Simulation summary

- amorphous indium zinc oxide with an atomic In:Zn ratio of 1:2, In atom (bonded to 6 O at 2.08 to 2.59 Å), quenched, defect-free, sample ID 4: r²SCAN (remark: such values missed their lab check, which had only other elements; a learned potential made the glass) indium-115 quadrupolar coupling C_Q -294 MHz, η (EFG) 0.76
- NiCl2 on the Si-terminated (111) surface of NiSi2 precovered with 15.6 Ni/nm², supercell area of 1.15 nm²: rev-vdW-DF2 (remark: this method missed its lab check on clean surfaces) adsorption energy E_ads (negative = bound) -3.62 eV
- Ge (germanium), arsenic substitutional neighboring a phosphorus substitutional, total magnetic moment 0 μB for q = +2 and 1 μB for q = +1: HISS (remark: the pair isn't bound at some charges; from an extrapolated curve; such values missed their lab check) structural relaxation energy of the q = +1 state from the atomic positions of the q = +2 state 0.31 eV, SHR in charge state +1, from the geometry of charge state +2 20
- 4H-carborundum [P63mc], interstitial iron atom: DD-RSH-CAM (remark: a lower state may be missing; less sure for a partly filled d or f shell; a charge may not be stable; this method missed its lab check) (+3/+2) charge transition level above the VBM 0.12 eV, (+3/+2) charge transition level below the CBM 3.22 eV
- amorphous indium zinc oxide with an atomic In:Zn ratio of 2:1, O atom (bonded to 3 In; 3.43 Å from the defect) at an O vacancy holding one H (charge -1; as H on metal; the missing O was bonded to 2 In and 2 Zn; nearest metals Zn at 1.8 Å, In at 1.8 Å, Zn at 2.3 Å, In at 2.3 Å and Zn at 3.3 Å): r²SCAN (remark: such values missed their lab check; a learned potential made the glass; the structure isn't a minimum in HSE06; it may ionize in a larger cell; metals trap two of the electrons, and in HSE06 such forms are almost never as stable as charge +1) electric quadrupole coupling constant C_Q of the O-17 nucleus 3.98 MHz, η (EFG) 0.48
- gas-phase reaction between Si(OCH3)4 and atomic O yielding Si(OCH2)(OCH3)3 and OH by abstraction: transition-state theory with Eckart tunneling on ωB97M-V//ωB97X-D3(BJ) log10 of the bimolecular rate constant in cm³/(molecule·s) at 100 °C (high-pressure limit) -12.7, log10 of the bimolecular rate constant in cm³/(molecule·s) at 200 °C (high-pressure limit) -12.5, log10 of the bimolecular rate constant in cm³/(molecule·s) at 300 °C (high-pressure limit) -12.3, log10 of the bimolecular rate constant in cm³/(molecule·s) at 400 °C (high-pressure limit) -12.2
- 0.5 ML O(3-fold hollow)/W(110)-(2×1), surface W atom (bonded to H, O and 10 W; 1.2 Å below the adsorbate-free surface's top heavy atom) beside reacted EtSH (split into C2H5S (on W) and H (on W)), adsorbed at an areal density of 0.88/nm²: RPBE ΔSCF on r²SCAN+rVV10 geometries (remark: its lab check passed, but had no case like this; other products may be lower) W 4f7/2 binding energy (referenced to the Fermi level, calibrated to one measured line) 31.53 eV, W 4f7/2 core-level shift with respect to the substrate line 0.14 eV
- 5-atom Rh nucleus on low-cristobalite SiO2(101) covered with 4.9 NH2 per nm², prior to any reaction with the substrate: rev-vdW-DF2 (remark: the same calculation in r2SCAN+rVV10 missed its lab check; may include a change of the surface itself; the surface is metastable, as it has a lower form; the flat form isn't level) E_upright/heaped − E_flat -0.88 eV
- reaction 1/3 [CuCl]3(g) + 1/2 chd(g) → Cu(s) + 1/2 C6H6(g) + HCl(g), chd: 1,3-cyclohexadiene: ωB97M(2) with measured sublimation enthalpies (remark: the same calculation in ωB97M-V missed its lab check) change in enthalpy on reaction, ΔH, at 298 K -0.01 eV
- regular Ge–Ge bond near the Ge(001)/GeO2 interface, 1.1 Å into the Ge from interface 1, total charge 0, reaction: Ge-Ge + HCl → Ge-Cl + H-Ge: r²SCAN+rVV10 (remark: one path at one site in one model; may include a change elsewhere in the stack; an end point may not be fully relaxed; the path dips below its end; not checked against measurements) reverse energy barrier 0.53 eV, ΔE_rxn 1.29 eV
- wurtzite GaN [P63mc], Mg on Ga's site next to Zn on Ga's site, charge 0, spin 1, about Cs symmetry, nucleus: Ga with 4 N at 1.93 to 1.95 Å, 3.76 Å from the atom with the most spin, mean of 2 alike: HSE (remark: probably depends on the cell's size) CQ(⁶⁹Ga) -5.28 MHz, quadrupole asymmetry parameter 0.65, Voronoi atomic spin population ρ -0.003 electrons, Ns↑ − Ns↓ in the atom's PAW sphere -0.003 electrons, site-projected net spin of p character (PAW sphere) -0.002 electrons, d-orbital spin population in the atom's PAW sphere 0.005 electrons
- La3Rh4Ge4 [Immm], structure optimized with r2SCAN, axes chosen so that c > b > a: r²SCAN + SOC + Boltzmann transport with a constant relaxation time (remark: the same calculation in r2SCAN missed its lab check on Hall coefficients for a constant mean free path; so anisotropic that a polycrystal's value can lie far from the mean) low-field Hall coefficient R0 for H ∥ a at T = 295 K 13.0 ×10⁻¹⁰ m³/C, ordinary Hall coefficient R0 at 295 K in a weak field parallel to b (negative for electron-like carriers) 1.37 ×10⁻¹⁰ m³/C, ordinary Hall resistivity per unit field ρH/B at 295 K for weak B along c (negative for electron-like conduction) -3.71 ×10⁻¹⁰ m³/C, ordinary ⟨RH⟩ (295 K, B → 0, orientation average) 3.54 ×10⁻¹⁰ m³/C